Q: What does ωB97M-V/SMD//B3LYP-D4 with no outer waters give for aqueous [Ce(C2O4)2(H2O)5] (capped square antiprismatic, singlet, ligand bound by 4 carboxyl O; ligand, in any protonation state: oxalate)?
A: The energy of the highest occupied molecular orbital is -10.020 eV, the LUMO energy (may be a diffuse state) is -2.213 eV, the gas-to-solution transfer energy (continuum solvent model) is -423.1 kJ mol⁻¹ and the electric dipole moment (μ) is 30.00 D.

Q: What does ωB97M-V/SMD//B3LYP-D4 with no outer waters give for the aqueous [Ir(C2H3O2)(H2O)5]²⁺ ion (octahedral, singlet, ligand bound by 1 carboxyl O; ligand, in any protonation state: acetate)?
A: The energy of the highest occupied molecular orbital is -10.072 eV, the LUMO energy (may be a diffuse state) is 0.348 eV, the gas-to-solution transfer energy (continuum solvent model) is -939.8 kJ mol⁻¹ and the electric dipole moment μ (centre-of-mass origin) is 8.83 D.

Task: estimate the ωB97M-V/SMD//B3LYP-D4 with no outer waters result for [Ce(C7H3NO4)(H2O)6]+ in aqueous media (capped square antiprismatic, doublet, ligand bound by 2 carboxyl O and 1 ring N; ligand, in any protonation state: dipicolinate).
Answer: energy of the highest occupied molecular orbital -8.707 eV, LUMO energy (may be a diffuse state) 0.264 eV, gas-to-solution transfer energy (continuum solvent model) -530.6 kJ mol⁻¹ and electric dipole moment μ (centre-of-mass origin) 22.03 D